Computed values

When BaLa$_{5}$Sb$_{6}$(010) in C2/m (6.9 Å thick film) is calculated with HSEsol, the theoretical energy band gap is 0.0 eV. When ordered In$_{0.75}$Al$_{0.25}$P$_{0.625}$Sb$_{0.375}$ in Pm is calculated with r2SCAN, the theoretical highest occupied to lowest unoccupied eigenvalue gap is 0.000 eV. We ran vdW-DF3-opt1 on RuRhTe$_{4}$(010) in P2$_{1}$/c (12.8 Å thick film) (remark: doubtful: it includes the strain energy of another functional's geometry) and found that its surface energy γ is 0.9 J/m². We ran HSE06 on LaTi$_{2}$Ga$_{4}$ in I4/mmm (remark: doubtful: it includes the strain energy of another functional's geometry) and found that its formation energy is -0.5 eV atom⁻¹. When Hg substituting for Zn in Pd7Au3Zn2 in Fmmm (1 in 6) is calculated with vdW-DF3-opt1, the near-Fermi-level density of states (DOS, window half-width ≈ 0.4 eV) is 0.768 states/eV per atom. We ran r2SCAN on FeN2 in Pnnm (remark: doubtful: it relaxed to a cell whose proportions differ from the given one's by over 8%) and found that its near-Fermi-level density of states (DOS, window half-width ≈ 0.4 eV) is 0.276 states/eV per atom, its spin polarization around the Fermi energy is -34.42 %, its G$_{Hill}$ is 154.4 GPa, its VRH Young's modulus is 376.0 GPa, its highest spin moment of any atom is 1.739 μB and its ν (Hill average) is 0.218. When HgIn$_{2}$PbCl$_{4}$(010) in C2/m (4.3 Å thick film) is calculated with HSE06, the mean nearest-neighbour distance is 2.764 Å, the geometric slab thickness excluding atomic radii is 2.276 Å and the minimum interatomic distance is 2.611 Å. We ran r2SCAN on chalcopyrite silver aluminum sulfide and found that its lattice constant a is 5.731 Å and its unit-cell edge length c is 10.34 Å. Measurements on it find a = 5.7, c = 10.26 Å (chalcopyrite, 298 K).